{"compound": "niobium trialuminide (NbAl₃)", "space_group": "I4/mmm, No. 139", "system": "D022 structure, under a constant hydrostatic pressure of 8 GPa, in tension along [100], other stresses relaxed, stress and strain counted from the hydrostatic state", "method": "r²SCAN", "minimum acoustic wave modulus ρv_min² (10% strain in tension) [GPa]": 68.0, "minimum acoustic wave modulus ρv_min² (12.5% strain in tension) [GPa]": 48.9}
{"compound": "disilicon dinitride oxide (Si₂N₂O)", "space_group": "Cmc2₁, No. 36", "system": "sinoite structure, axes c < b < a, in tension along [010], other stresses relaxed", "method": "r²SCAN", "minimum acoustic wave modulus ρv_min² (27.5% strain in tension) [GPa]": 33.4}
{"compound": "CdSe", "space_group": "P63mc", "system": "wurtzite structure, in shear on (10-10) along [-12-10], other stresses relaxed", "method": "r²SCAN", "minimum acoustic wave modulus ρv_min² (24.5% shear strain) [GPa]": 3.1}
{"compound": "tantalum monocarbide (TaC)", "space_group": "Fm3̄m, No. 225", "system": "in shear on (001) along [110], other stresses relaxed", "method": "r²SCAN", "minimum acoustic wave modulus ρv_min² (14% shear strain) [GPa]": 156.2, "minimum acoustic wave modulus ρv_min² (17.5% shear strain) [GPa]": 115.8}